{"formula": "H interstitial near the interface of a-SiO2 and the (-201) face of β-phase Ga2O3", "case": "distance to interface 2 = 1.6 Å, in a-SiO2, CN(O) = 1 at q = +1, CN(Ga) = 1 at q = -1", "xc": "HSE06", "remark": "one site in one model; a metastable level; the H stays a proton, with its electrons on the stack's own atoms; this method missed its lab check; includes rebonding", "vertical level above valence band of β-Ga2O3 (charge 0 to -1) [eV]": 4.81, "reorganisation energy released in charge state -1 after vertical charge transition from 0 [eV]": 2.86, "vertical level above valence band of β-Ga2O3 (charge -1 to 0) [eV]": 0.74, "reorganisation energy released in charge state 0 after vertical charge transition from -1 [eV]": 1.22, "ΔQ = (Σ mi ΔR_i²)^½ between charge states 0 and -1 [amu^½ Å]": 10.7}
{"formula": "O vacancy defect near the interface of an amorphous Al2O3 film with a β-Ga2O3(-201) substrate", "case": "1.1 Å into the β-Ga2O3 layer from interface 1, site with 3 gallium neighbours", "xc": "HSE06", "remark": "one site in one model; a metastable level; not converged with the cell's size; this method missed its lab check; includes rebonding", "vertical level above valence band of β-Ga2O3 (charge +1 to +2) [eV]": 0.62, "reorganisation energy released in charge state +2 after vertical charge transition from +1 [eV]": 2.15, "ΔQ = (Σ mi ΔR_i²)^½ between charge states +2 and +1 [amu^½ Å]": 12.1}